Simulation summary

Mo$_4$YNa$_5$O$_{16}$ (space group I4$_1$/a) was studied in r²SCAN, where its formation energy per atom equals -2.42 eV/atom.
Within r²SCAN, HgZnF6 (space group P-1) is found to have a formation energy per atom of -1.57 eV/atom.
Na3Rh2US6 (space group C2/m) was studied in r²SCAN, where its formation energy per atom equals -1.21 eV/atom.
Within r²SCAN, AlRu$_{10}$Nb$_5$B$_4$ (space group P4/m) is found to have a formation energy per atom of -0.58 eV/atom.
Within r²SCAN, CrAu8Zn2 (space group C2/m) is found to have a formation energy per atom of -0.12 eV/atom.
Within r2SCAN+rVV10, CuAgSe$_2$ (space group Immm) is found to have a formation energy per atom of -0.05 eV/atom.
BiAlSe (space group P21/m) was studied in r2SCAN+rVV10, where its formation energy per atom equals -0.50 eV/atom.
Within r²SCAN, PaCrLi$_2$Se$_4$ (space group P2/m) is found to have a formation energy per atom of -1.32 eV/atom.